First-principles data

Task: estimate the r2SCAN+D3(BJ) result for Y substituting for Ta in beta-TaNO (P21/c) (1 in 8).
Answer: substitution energy 2.11 eV

Task: estimate the DFT (PBEsol) result for Au6Cu5In (P2/m) (remark: without LO-TO splitting).
Answer: highest zone-center phonon 201 cm⁻¹

Q: What does DFT (PBEsol) give for CdZn3S2Te2(11-20) surface (P3m1) (4.1 Å thick film)?
A: The surface energy is 0.26 J/m².

Task: estimate the DFT (r2SCAN) result for NiAs-type IrSn (P63/mmc).
Answer: formation energy -0.25 eV per atom

Task: estimate the BEEF-vdW result for U2RhC2 (I4/mmm).
Answer: density of states within about 0.4 eV of the Fermi level 1.460 states/eV per atom, spin polarisation near the Fermi level 65.65 % and largest spin moment on one atom 1.223 μB

Task: estimate the DFT (PBEsol) result for Ru3Rh(100) surface (Imm2) (5.4 Å thick film).
Answer: density of states within about 0.2 eV of the Fermi level 1.541 states/eV per atom

Task: estimate the DFT (PBEsol) result for a (100) film of NbIr2Cu (~8 Å thick ({110} of the parent tetragonal lattice), outermost Cu replaced by Pd).
Answer: mean distance to the nearest neighbour 2.630 Å, height between the outermost atoms 6.082 Å and distance from a replaced site to the nearest atom of the rest of the film 2.753 Å

Task: estimate the BEEF-vdW result for Ni5AuCo2 (I4/mmm).
Answer: magnetic moment 0.83 μB per atom

Task: estimate the hybrid DFT (HSE06) result for NbV4Mn5 (P4/mmm).
Answer: calculated band gap 0.00 eV

Task: estimate the hybrid DFT (HSE06) result for BaMgAg(100) surface (I4/mmm) (4.7 Å thick film) (remark: doubtful: it includes the strain energy of another functional's geometry).
Answer: surface energy 0.48 J/m²

Q: What does vdW-DF give for a neutral B_i center in Zr2TaNbN4 (P3m1) (32-atom supercell)?
A: The density of states within about 0.4 eV of the Fermi level is 0.312 states/eV per atom.

Task: estimate the DFT (PBEsol) result for a Nb_Ti center in MgZrTiO5 (Cmc2_1) (1/6 substitution).
Answer: largest spin moment on one atom 0.156 μB

Task: estimate the DFT (r2SCAN) result for PdSbF6 (Fm-3m).
Answer: lattice constant a 8.435 Å, density 3.787 g/cm³, mean distance to the nearest neighbour 1.970 Å and shortest distance between two atoms 1.924 Å

Q: What does r2SCAN+rVV10 give for Co2Ni3Cu(0001) surface (P-3m1) (18.2 Å thick film)?
A: The density of states within about 0.2 eV of the Fermi level is 0.887 states/eV per atom, the spin polarisation near the Fermi level is -72.03 % and the largest spin moment on one atom is 2.009 μB.

Q: What does DFT (r2SCAN) give for a neutral V_Cr center in CrAu3 (I4/mmm) (Au-rich case, periodic cell with 32 atoms)?
A: The formation energy is 0.39 eV.

Q: What does HISS give for Ca2MgS3(001) surface (Immm) (11.6 Å thick film)?
A: The calculated band gap is 3.69 eV.

Task: estimate the vdW-DF-cx result for a Pt_Pd center (4-fold site) in Co3Pd2CuSe8 (R3m) (1/4 substitution) (remark: doubtful: it includes the strain energy of another functional's geometry).
Answer: substitution energy 0.49 eV

Q: What does optB88-vdW give for a neutral V_In center (12-fold site) in BaPt4In6 (P-6m2) (vs. pure elements, 33 atoms/cell) (remark: doubtful: it includes the strain energy of another functional's geometry)?
A: The formation energy is 1.30 eV.

Task: estimate the hybrid DFT (HSE06) result for a Ga_In center (6-fold site) in In3S4 (I4_1/amd) (1/12 substitution) (remark: doubtful: it includes the strain energy of another functional's geometry).
Answer: substitution energy 0.07 eV

Task: estimate the r2SCAN+SOC result for W2NiP3(100) surface (C2/m) (18.2 Å thick film).
Answer: work function 4.62 eV

Q: What does optB88-vdW give for a neutral V_Ta center in TaCoSi (Pnma) (vs. pure elements, 24 atoms/cell) (remark: doubtful: it includes the strain energy of another functional's geometry)?
A: The formation energy is 3.08 eV.

Q: What does DFT (r2SCAN) give for a Zn_Ga center (site 2 of 3) in InGaN2 (Pm) (1/6 substitution)?
A: The lattice constant a is 5.801 Å, the lattice constant b is 3.358 Å, the lattice constant c is 8.295 Å, the mean distance from the doped site to its 4 nearest neighbours is 2.038 Å and the change in volume per atom is 0.287 %.

Q: What does SOGGA give for the (110) surface of Ba4Mg5La (P4/mmm) (5.9 Å film)?
A: The work function is 2.60 eV.

Q: What does r2SCAN+rVV10 give for a Ti_Zr center in ScZrPd6 (P4/mmm) (1/4 substitution) (remark: doubtful)?
A: The density of states within about 0.4 eV of the Fermi level is 0.352 states/eV per atom.